Computed values

Calculations on NH2 adsorbed on α-cristobalite SiO2(101) with 4.9 Si-CH3 per nm² (coverage 0.61 per nm², intact) with r²SCAN+rVV10 yield a surface deformation energy of 0.02 eV, an adsorbate strain energy (distortion/interaction analysis) of 0.01 eV, an interaction term of the adsorption energy, with adsorbate and surface in their deformed geometries of -0.32 eV, a nonlocal dispersion contribution to the adsorption energy of -0.12 eV, a zero-point energy change upon adsorption (ΔZPE) of 0.07 eV and a highest harmonic wavenumber of the adsorbate of 3429 cm-1. With HSE06 on r²SCAN geometries, we obtain for a Ga atom (bonded to 4 O; 2.51 Å from the defect) at an O vacancy (charge +2; the missing O was bonded to 1 In, 1 Ga and 1 Zn; nearest metals In at 1.9 Å, Zn at 2.0 Å, Ga at 2.5 Å, Ga at 3.1 Å and Ga at 3.3 Å) in amorphous InGaZnO4 cooled from the melt at 270 K/ps (remark: such values missed their lab check; a learned potential made the glass) a ⁷¹Ga quadrupole coupling constant (C_Q) of 21.5 MHz. With LC-ωPBE-D3(BJ)/SMD//B3LYP-D4, we obtain for the aqueous reaction HF + SiF3(OSi(OSiH3)3) → SiF4 + Si(OH)(OSiH3)3 (undissociated molecules at 1 mol/L in pure water, no explicit solvent) (remark: checked against only a few measurements; the continuum hydrates HF too weakly) a change in Gibbs energy on reaction at 25 °C of -10.8 kJ/mol. Calculations on the gas-phase dissociation TeHEt → TeEt + H with CCSD(T)//ωB97X-D3(BJ) (remark: not checked against measurements) yield a bond cleavage energy at 0 K of 2.71 eV.